Computed values

organosilicate glass (SiCOH) with CH3/Si = 2/3 (Si27C18O45H54 model), one Xe atom, at one cell's bottleneck, centred 1.8 Å from the nearest atom of the undisturbed glass, closest contact Xe to H 2.89 Å; rev-vdW-DF2 on r2SCAN+rVV10 geometries (remark: not checked against measurements; the glass is a bond-switching model; the top is approximate, as no saddle converged); E_TS − E_gas for permeation (TS: highest point of the easiest path through the glass, gas: free-gas reference state): 0.52 eV; bottleneck energy of the easiest diffusion path through the glass, relative to the most stable site: 0.72 eV
normal-density amorphous SiO2 generated by bond switching, one CO2 molecule, at one cell's bottleneck, in a ring of 7 Si and 7 O atoms, centred 2.04 Å from the nearest atom of the undisturbed glass, closest contact C to O 2.38 Å; PBE0-D3(BJ) on r2SCAN+rVV10 geometries (remark: not checked against measurements; the glass is a bond-switching model); E_TS − E_gas for permeation (TS: highest point of the easiest path through the glass, gas: free-gas reference state): 1.08 eV; bottleneck energy of the easiest diffusion path through the glass, relative to the most stable site: 1.47 eV
phosphosilicate glass (PSG) with P:Si = 1:8 (Si32P4O74 model), one He atom, at one cell's bottleneck, in a ring of 12 Si, 1 P and 13 O atoms, centred 2.22 Å from the nearest atom of the undisturbed glass, closest contact He to O 2.33 Å; rev-vdW-DF2 on r2SCAN+rVV10 geometries (remark: not checked against measurements; the glass is a bond-switching model); E_TS − E_gas for permeation (TS: highest point of the easiest path through the glass, gas: free-gas reference state): 0.25 eV; bottleneck energy of the easiest diffusion path through the glass, relative to the most stable site: 0.30 eV
amorphous SiO2 with one OH group to six Si (modelled as Si36O75H6), one He atom; PBE0-D3(BJ) on r2SCAN+rVV10 geometries (remark: not checked against measurements; the glass is a bond-switching model); energy barrier for permeation from the gas phase to the highest saddle point on the most favourable path through the glass, median across 5 simulation cells: 0.22 eV; median diffusion barrier over 5 cells (highest point on the lowest-barrier path through the glass, relative to the lowest-energy site): 0.28 eV
FSG (SiOF) with 7 at.% F (modeled as Si36F8O68), one Cl2 molecule, at one cell's bottleneck, in a ring of 12 Si and 12 O atoms, centred 2.47 Å from the nearest atom of the undisturbed glass, closest contact Cl to F 2.77 Å; r2SCAN on r2SCAN+rVV10 geometries (remark: not checked against measurements; the glass is a bond-switching model); E_TS − E_gas for permeation (TS: highest point of the easiest path through the glass, gas: free-gas reference state): 0.81 eV; bottleneck energy of the easiest diffusion path through the glass, relative to the most stable site: 1.01 eV
organosilicate glass (SiCOH) with 25% of the bridging O atoms replaced by CH2 (Si32C16O48H32 supercell), one triplet O2 molecule, at one cell's bottleneck, in a ring of 8 Si, 2 C and 6 O atoms, centred 1.67 Å from the nearest atom of the undisturbed glass, closest contact O to H 2.32 Å; r2SCAN+rVV10 (remark: not checked against measurements; the glass is a bond-switching model; the search can miss sites where the gas takes an electron or reacts); E_TS − E_gas for permeation (TS: highest point of the easiest path through the glass, gas: free-gas reference state): 0.37 eV; bottleneck energy of the easiest diffusion path through the glass, relative to the most stable site: 0.66 eV; ZPVE contribution to the permeation energy barrier: 0.04 eV
hydrogenated amorphous carbon (a-C:H) with 36% H (modelled as C96H54), one triplet O2 molecule, at one cell's bottleneck, in a ring of 23 C atoms, centred 1.54 Å from the nearest atom of the undisturbed glass, closest contact O to H 2.02 Å; r2SCAN+rVV10 (remark: not checked against measurements; the glass is a bond-switching model; the search can miss sites where the gas takes an electron or reacts; the top is approximate, as no saddle converged); E_TS − E_gas for permeation (TS: highest point of the easiest path through the glass, gas: free-gas reference state): 1.27 eV; bottleneck energy of the easiest diffusion path through the glass, relative to the most stable site: 1.33 eV; ZPVE contribution to the permeation energy barrier: 0.04 eV
amorphous Al2SiO5, one He atom, at one cell's bottleneck, in a ring of 3 Al, 3 Si and 6 O atoms, centred 1.84 Å from the nearest atom of the undisturbed glass, closest contact He to O 2.15 Å; rev-vdW-DF2 on r2SCAN+rVV10 geometries (remark: not checked against measurements; a learned potential made the glass); E_TS − E_gas for permeation (TS: highest point of the easiest path through the glass, gas: free-gas reference state): 0.91 eV; bottleneck energy of the easiest diffusion path through the glass, relative to the most stable site: 0.97 eV
Si44N62H26 supercell representing amorphous SiN:H with 20 at% H, one triplet O2 molecule, at one cell's bottleneck, in a ring of 7 Si and 7 N atoms, centred 1.27 Å from the nearest atom of the undisturbed glass, closest contact O to H 1.76 Å; PBE0-D3(BJ) on r2SCAN+rVV10 geometries (remark: not checked against measurements; the glass is a bond-switching model; the search can miss sites where the gas takes an electron or reacts; for the intact gas, which may also react with the glass; the gas is partly an ion, which semilocal DFT favours; some of the gas's spin passes to the glass); E_TS − E_gas for permeation (TS: highest point of the easiest path through the glass, gas: free-gas reference state): 4.15 eV; bottleneck energy of the easiest diffusion path through the glass, relative to the most stable site: 3.87 eV
amorphous silicon oxycarbide with 9% C and no H (modelled as Si42C10O64), one HF molecule, at one cell's bottleneck, in a ring of 13 Si, 1 C and 12 O atoms, centred 2.87 Å from the nearest atom of the undisturbed glass, closest contact H to O 2.29 Å; rev-vdW-DF2 on r2SCAN+rVV10 geometries (remark: not checked against measurements; the glass is a bond-switching model; for the intact gas, which may also react with the glass; a lower path may be missing); E_TS − E_gas for permeation (TS: highest point of the easiest path through the glass, gas: free-gas reference state): -0.19 eV; bottleneck energy of the easiest diffusion path through the glass, relative to the most stable site: 0.29 eV
borophosphosilicate glass (Si28B6P4O75, B:P:Si = 3:2:14), one He atom, at one cell's bottleneck, in a ring of 5 Si, 1 B, 1 P and 7 O atoms, centred 2.16 Å from the nearest atom of the undisturbed glass, closest contact He to O 2.31 Å; r2SCAN+rVV10 (remark: not checked against measurements; the glass is a bond-switching model); E_TS − E_gas for permeation (TS: highest point of the easiest path through the glass, gas: free-gas reference state): 0.17 eV; bottleneck energy of the easiest diffusion path through the glass, relative to the most stable site: 0.21 eV; ZPVE contribution to the permeation energy barrier: 0.04 eV
Si46N32C26H28 model of a-SiCN:H at 21 at% H, one NH3 molecule, at one cell's bottleneck, in a ring of 9 Si, 3 C and 6 N atoms, centred 1.9 Å from the nearest atom of the undisturbed glass, closest contact H to H 1.66 Å; PBE0-D3(BJ) on r2SCAN+rVV10 geometries (remark: not checked against measurements; the glass is a bond-switching model; for the intact gas, which may also react with the glass); E_TS − E_gas for permeation (TS: highest point of the easiest path through the glass, gas: free-gas reference state): 1.07 eV; bottleneck energy of the easiest diffusion path through the glass, relative to the most stable site: 1.78 eV